DFT results

Within r2SCAN+rVV10, tetragonal Bi2Au4Ba in I4/mmm is found to have an ε2 at 3 eV excluding the intraband (Drude) term of 12 and an ε2 at 5 eV excluding the intraband (Drude) term of 5.7.
tetragonal Sn4PtIr3Ca2 in P-4m2 was studied in r²SCAN, where its ε2 at 3 eV excluding the intraband (Drude) term equals 8.3 and its ε2 at 5 eV excluding the intraband (Drude) term equals 6.4.
ScMgHfAg in P4mm was studied in r²SCAN, where its plasma frequency equals 3.97 eV, its square root of the mean-square Fermi velocity equals 4.18 ×10⁵ m/s, its product of resistivity and mean free path equals 14.2 ×10⁻¹⁶ Ω m², its min. plasma freq. equals 3.00 eV, its ωp,max equals 4.38 eV and its resistivity × MFP along the best axis equals 11.6 ×10⁻¹⁶ Ω m².
Within HSE, monoclinic SiN2H6F4 in P2_1/c is found to have a calculated Eg^dir of 8.87 eV and a calculated band-gap energy (incl. SOC) of 8.86 eV.
Within r²SCAN, hexagonal Al3PdIr2Sc3 in P-62m is found to have a ⟨V_Bader⟩(Sc) of 10.7 Å^3, a ⟨V_Bader⟩(Ir) of 32.2 Å^3, a ⟨V_Bader⟩(Pd) of 30.8 Å^3 and a ⟨V_Bader⟩(Al) of 9.1 Å^3.
Within r2SCAN+rVV10, rhombohedral TcNa2I6 in R-3 is found to have a mh (∥ ab) of 1.8 m_0 and a c-axis hole effective mass of 0.51 m_0.
Within r2SCAN+rVV10 shifted to the HSE06 gap, tetragonal ThK2Br2Cl4 in I4/mmm is found to have a refractive index for 589 nm light polarised normal to the c axis of 1.74 and a n (E ∥ c, λ = 589 nm) of 1.77.
Within r²SCAN, tetragonal ordered Cs0.5Rb0.5N3 in I422 is found to have a r²SCAN energy gap without spin-orbit interaction of 4.70 eV.